First-principles data

formula; case; functional; density of states N(E) averaged over approximately EF ± 0.4 eV [states/eV per atom]
cubic Laves phase Mg2Th; K replacing Th (K_Th), substituted fraction x = 1/8; TM; 0.964